Simulation summary

* Tl2CuZnF6 (I4/mmm): r2SCAN volume 14.3 Å3/atom
* monoclinic FePbBr5 (C2/c): r2SCAN+U+rVV10 magnitude of the Fe spin magnetic moment with spin-orbit coupling 3.88 μB
* tetragonal AlAu4Mg3 (P4/mmm): r2SCAN nearest-neighbour Au–Al distance 2.77 angstrom, nearest-neighbour Mg–Au distance 2.77 angstrom
* monoclinic Cu2TlCs2Cl6 (C2/m): r2SCAN+U+rVV10 volume 29.5 Å3/atom
* triclinic In2CuGeO6 (P1): r2SCAN+U average on-site plus induced spin moment μ_s per Cu 1 μB
* trigonal PuPbCsI6 (P312): r2SCAN+rVV10 shifted to the HSE06 gap ordinary index n_o at 589 nm (E ⊥ c) 1.96, real part of the refractive index for E ∥ c at 589 nm 1.94
* NaZn3(CO3)4 (R32): r2SCAN absolute value of eQV_zz/h at the zinc nucleus 2.94 MHz, highest-frequency Zn NQR line 0.814 MHz
* CaLaGa3 (Cmcm): r2SCAN λ at the reflectance dip 690 nm, R_min at the reflectivity dip 45 %